Computed values

Within r2SCAN + T-matrix and Boltzmann transport, nitrogen in an interstitial position (N(i)) in c-BAs (N_defect = 1e20 cm^-3, charge state +1, free-carrier scattering omitted) (remark: this method missed its lab check on dopants that give free carriers; rough, as an atom is too loosely held to be harmonic) is found to have an avg. phonon-defect scattering rate (ΔIFC only, f = 1.5 THz) of 0.69 ns⁻¹, an avg. phonon-defect scattering rate (ΔIFC only, f = 2 THz) of 2.7 ns⁻¹, an avg. phonon-defect scattering rate (ΔIFC only, f = 3 THz) of 32 ns⁻¹, an avg. phonon-defect scattering rate (ΔIFC only, f = 4 THz) of 120 ns⁻¹, an avg. phonon-defect scattering rate (ΔIFC only, f = 6 THz) of 50 ns⁻¹ and an avg. phonon-defect scattering rate (ΔIFC only, f = 8 THz) of 34 ns⁻¹. Within transition-state theory on rev-vdW-DF2//r2SCAN+rVV10, dicarbonyl(methylcyclopentadienyl)(nitrosyl)molybdenum adsorbed on hydroxylated monoclinic ZrO2(-111), with 4.5 bridging OH per nm² (1.33 nm² cell, gas at 10 Pa) (remark: not checked against measurements) is found to have a log₁₀ of the equilibrium fractional surface coverage of the undissociated molecule at 250 °C, reactions excluded of -7.9. The reaction MoCl5 → MoCl4* + Cl* at a full inhibitor layer of pyrrole (bound by pyrrole + OH* → C4H4N* + H2O; 2.7 per nm²) on a-Al2O3 with a surface OH coverage of 7.2 per nm² (slab cell with a surface area of 1.11 nm²) was studied in HSE06-D3(BJ)//r2SCAN+rVV10 (remark: not checked against measurements; one patch of a glass that a learned potential made; the slab has a lower form), where its reaction energy from the separated reactants to the adsorbed products equals -0.70 eV. Within DD-RSH-CAM, ruthenium in an interstitial position (Ru(i)) in ferroelectric NbLiO3 (remark: a lower state may be missing; less sure for a partly filled d or f shell; an unsure finite-size correction; the carriers may be the host's own; a charge may not be stable; this method missed its lab check) is found to have a (6+/5+) level relative to the valence band maximum of 0.97 eV and a (6+/5+) level's depth below the conduction band minimum of 5.32 eV. Within ωB97M-V with measured sublimation enthalpies, the reaction 2 Al(CH3)2Cl(g) + 1/2 [CoCl2]2(g) + H2(g) → Co(s) + 2 Al(CH3)Cl2(g) + 2 CH4(g) (remark: this method missed its lab check) is found to have a ΔH_298K for the reaction of -3.49 eV. The reaction O-H* + Ru(cymene)(chd) → O-Ru(chd)(cymene·H)* (Ru(cymene)(chd) = (1,3-cyclohexadiene)(p-cymene)ruthenium) at a full inhibitor layer of (dimethylamino)trimethylsilane (bound by SiMe3(NMe2) + H* → SiC3H9* + C2H7N; 2.8 per nm²) on a-SiO2 with a surface OH coverage of 4.1 per nm² (surface cell area 1.45 nm², p = 10 Pa) was studied in transition-state theory on rev-vdW-DF2//r2SCAN+rVV10 (remark: not checked against measurements; from a constrained structure, not a true saddle; includes a rearrangement of the surface; one patch of a glass that a learned potential made; the final products' energy is unknown; the slab has a lower form; with estimated vibrations), where its log10 of the site-normalised net rate (s⁻¹) at 150 °C, parallel reactions not considered equals -51.6, its log10 of the site-normalised net rate (s⁻¹) at 250 °C, parallel reactions not considered equals -42.3 and its log10 of the site-normalised net rate (s⁻¹) at 350 °C, parallel reactions not considered equals -36.0. [Zn(C6H6O7)(H2O)3]⁰(aq) (octahedral, singlet, ligand bound by 1 alcohol OH and 2 carboxyl O, protonated at carboxyl O and coordinated alcohol O; ligand, in any protonation state: citrate) was studied in ωB97M-V/SMD//B3LYP-D4 with no outer waters, where its HOMO energy level (E_HOMO) equals -9.923 eV, its E(LUMO) (may correspond to a diffuse state) equals 0.419 eV, its solvation energy ΔE_solv in implicit solvent equals -294.7 kJ/mol and its molecular electric dipole moment equals 22.27 D. Within RPBE//rev-vdW-DF2, the reaction Mo(N(CH3)2)* + H* → Mo* + HN(CH3)2* on Mo/N-terminated β-Mo2N(001) (remark: the saddle is only one stage's, and another may be higher; DFT didn't follow the whole path) is found to have an activation energy E_a (reference: reactants adsorbed separately) of 1.07 eV. Within harmonic transition-state theory on optB88-vdW//rev-vdW-DF2, the elementary step SiCl2I2* → SiClI2* + Cl* over the silicon-terminated (021) facet of C49-phase TiSi2 (axis convention a < c < b) (remark: the same calculation in rev-vdW-DF2 missed its lab check on barriers; a lower path, on which other bonds change too, may exist) is found to have a log10 k_fwd (s⁻¹) at 200 °C of 6.9, a log10 k_fwd (s⁻¹) at 300 °C of 7.8, a log10 k_fwd (s⁻¹) at 400 °C of 8.5 and a base-10 logarithm of the reactive sticking coefficient at 300 °C of -3.3. Within PBE0-D3(BJ), the gas-phase reaction AlH2(OH) → AlH(OH) + H (remark: not checked against measurements) is found to have a bond dissociation energy at 298 K (as an enthalpy) of 332.4 kJ/mol and a reaction entropy change at 298 K, 1 bar of 114 J/(mol K). Within ωB97M-V//ωB97X-D3(BJ), the electron-induced dipolar dissociation of gaseous SiH3Cl into Cl⁻ and SiH3⁺ (remark: not checked against measurements) is found to have a thermochemical threshold at 0 K of 9.09 eV. substitutional Cl at the O site in low-density amorphous InGaZnO4 (ρ = 5.24 g/cm³) (Fermi level at the conduction-band minimum, relative to ½Cl2 and ½O2) was studied in HSE (remark: a learned potential made the glass; not checked against measurements; some of its traps are shallow in r2SCAN, and may ionise in a larger cell), where its site-to-site variation (standard deviation) of ΔH_f for the defect with charge -1 equals 0.47 eV.